First-principles data

monoclinic HfO2, substitutional Ni impurity at the Hf site, charge -2, 2 unpaired electrons
functional: DFT-HSE06
on-site force constant of Ni (softest direction): 7.9 eV/Å²
on-site force constant of Ni (intermediate direction): 8.1 eV/Å²
on-site force constant of Ni (stiffest direction): 13.6 eV/Å²